Simulation summary

## trigonal La₃Al₅SiO₁₄ (P3, #143), (10-10) surface plane
r2SCAN results
surface energy: 1.3 J/m2

## monoclinic TlCuSc₂SeS₃ (P2/m, #10)
r2SCAN+rVV10 results
net magnetic moment: 0.0 μB/atom

## trigonal NaNb₃N₄ (P-3m1, #164)
r2SCAN results
volume: 11 Å³/atom

## orthorhombic Ti₂Fe₂Ru₂AlSiH (Pmmm, #47)
r2SCAN results
remark: the magnetic order is undecided
largest atomic moment: 0.43 μB
magnetisation: 0.00 T
size of the spin polarisation at Fermi level: 0.00 %
lead of parallel spins over the best other order: -1 meV per magnetic atom

## triclinic Cu₅ZnGe₅O₁₄(CO₄) (P1, #1)
r2SCAN+U results
volume: 16 Å³/atom

## trigonal Zr₂TlO (P-3m1, #164)
r2SCAN results
formation energy: -1.3 eV/atom

## LiAs3O8 (P21/c), (010) surface
r2SCAN results
surface energy: 0.8 J/m2

## Li4V2O7 (P212121)
r2SCAN results
density: 2.52 g/cm³
energy above competing phases: 53 meV/atom
cohesive energy: 5.23 eV/atom